First-principles data

## ZrAsPS6 (space group Pm)
DFT (PBE) results
ε_s: 11.1

## Y3GaO6 (space group R3)
DFT (PBEsol) results
ε_s: 17.1